Task: estimate the rev-vdW-DF2 result for Al(N(CH3)2)F* → Al(N(CH3)2)* + F* on Al-terminated Al3Ta(110).
Answer: Al-F bond length in the transition state (breaking bond) 3.36 Å, absolute value of the transition-state imaginary frequency, frozen slab 97 cm⁻¹, Q_ads^TS (Bader, net) -1.17 e and ΔE_ZPE‡ for the forward reaction -0.02 eV

Q: What does rev-vdW-DF2 give for the elementary step AlF3* + * → AlF2* + F* on Ir(111)?
A: The Al-F bond length in the transition state (breaking bond) is 2.88 Å, the absolute value of the transition-state imaginary frequency, frozen slab is 95 cm⁻¹, the Q_ads^TS (Bader, net) is 0.08 e and the ΔE_ZPE‡ for the forward reaction is -0.02 eV.

Q: What does rev-vdW-DF2 give for Al(C2H5)2F(ads) → Al(C2H5)2(ads) + F(ads) on Al-terminated Al3Ti(110)?
A: The Al-F bond length in the transition state (breaking bond) is 3.31 Å, the absolute value of the transition-state imaginary frequency, frozen slab is 108 cm⁻¹, the Q_ads^TS (Bader, net) is -0.95 e and the ΔE_ZPE‡ for the forward reaction is -0.02 eV.

Task: estimate the rev-vdW-DF2 result for AlClF2(ads) → AlClF(ads) + F(ads) on Al-terminated RuAl(100).
Answer: Al-F bond length in the transition state (breaking bond) 3.24 Å, absolute value of the transition-state imaginary frequency, frozen slab 103 cm⁻¹, Q_ads^TS (Bader, net) -0.71 e and ΔE_ZPE‡ for the forward reaction -0.03 eV